Simulation summary

| Formula | Functional | log₁₀ of contact resistivity ρ_c in Ω-cm² |
|---|---|---|
| aluminum impurity occupying silicon site 1 in plane 2, surrounded by 4 Si, at an amorphous Ti0.50Si0.50 contact on silicon (sample 14) | a tunnelling model on HSE06 (our DFT code, unrelaxed) | -8.73 |
| amorphous Ti0.33(Si,Ge)0.67 contact on Si0.5Ge0.5 (sample 2) with the Ge atom at site 3 of layer 1 (coordinated to 1 Ti, 2 Ge and 1 Si) replaced by Se | a tunnelling model on r²SCAN (our DFT code, unrelaxed) | -9.38 |
| boron impurity occupying silicon site 1 in plane 3, surrounded by 4 Si, at an amorphous Zr0.50Si0.50 contact on silicon (sample 3) | a tunnelling model on r²SCAN (VASP, relaxed, k points: 4) | -9.26 |
| sulfur impurity occupying silicon site 1 in plane 2, surrounded by 4 Si, at an amorphous Ti0.50Si0.50 contact on silicon (sample 23) | a tunnelling model on HSE06 + spin-orbit coupling | -9.35 |